DFT results

PET-OMAD-S (machine-learned potential) gives the (100) facet of tetragonal CsLiMgS$_2$ (No. 119) (6.2 Å film) a γ$_{surf}$ of 0.66 J m-2.
PBEsol predicts that the (11$\bar{2}$0) facet of trigonal HgAlSCl (No. 156) (3.6 Å film) has a VBM depth below vacuum of 4.84 eV.